Formula & Theory & Shear modulus G [GPa] & Young's modulus (Y) [GPa] \\
\hline
CrB-type HfPt & DFT (r2SCAN) & 63 & 169 \\